Computed values

Task: estimate the DFT (r2SCAN) result for Bi2CrSbS6 (P2_1/m).
Answer: volumetric mass density 5.38 g/cm³, energy above the lowest-energy combination of other phases 25 meV atom⁻¹ and atomization energy per atom 3.37 eV per atom

Q: What does r2SCAN+rVV10 give for GaSiAsO5 (C2/c)?
A: The volumetric mass density is 4.00 g/cm³, the energy above the lowest-energy combination of other phases is 54 meV atom⁻¹ and the atomization energy per atom is 5.31 eV per atom.

Task: estimate the r2SCAN+rVV10 result for BeGaSiP3 (C2).
Answer: volumetric mass density 3.12 g/cm³, energy above the lowest-energy combination of other phases 10 meV atom⁻¹ and atomization energy per atom 4.19 eV per atom

Q: What does DFT (r2SCAN) give for WBeB (Cmcm)?
A: The volumetric mass density is 10.89 g/cm³, the atomization energy per atom is 6.00 eV per atom and the N(E_F) is 0.566 per eV per atom.

Q: What does DFT (r2SCAN) give for BiOF (P4_122)?
A: The volumetric mass density is 6.71 g/cm³ and the atomization energy per atom is 3.83 eV per atom.
Experiment gives BiOF (zavaritskite, P4/nmm) a density of 9 g/cm³ (synthetic).

Task: estimate the DFT (r2SCAN) result for α-Ta3P.
Answer: volumetric mass density 14.68 g/cm³, energy above the lowest-energy combination of other phases -54 meV atom⁻¹, atomization energy per atom 7.48 eV per atom and N(E_F) 0.50 per eV per atom
As measured, Ta3P (P42/n) has a density of 14.746 g/cm³ (X-ray).

Q: What does DFT (r2SCAN) give for LiMgRhH6 (F-43m)?
A: The volumetric mass density is 3.27 g/cm³, the energy above the lowest-energy combination of other phases is -30 meV atom⁻¹ and the atomization energy per atom is 2.94 eV per atom.

Q: What does r2SCAN+U give for MnO (P21/c)?
A: The volumetric mass density is 4.23 g/cm³.
Experiment gives MnO (Fm-3m) a density of 5.39 g/cm³ (single crystal, 298 K).

Q: What does r2SCAN+rVV10 give for PtO(SeO4) (C2/c)?
A: The volumetric mass density is 7.57 g/cm³, the energy above the lowest-energy combination of other phases is 166 meV atom⁻¹ and the atomization energy per atom is 3.77 eV per atom.

Q: What does r2SCAN+U give for LaTi3O6 (C2/m)?
A: The volumetric mass density is 4.63 g/cm³ and the energy above the lowest-energy combination of other phases is 74 meV atom⁻¹.

Task: estimate the r2SCAN+rVV10 result for Fe3Zn3As4 (P-4m2).
Answer: volumetric mass density 5.97 g/cm³, energy above the lowest-energy combination of other phases 107 meV atom⁻¹ and atomization energy per atom 3.25 eV per atom

Q: What does DFT (r2SCAN) give for NbS (P-6m2)?
A: The volumetric mass density is 6.64 g/cm³, the energy above the lowest-energy combination of other phases is 83 meV atom⁻¹, the atomization energy per atom is 5.76 eV per atom and the N(E_F) is 0.63 per eV per atom.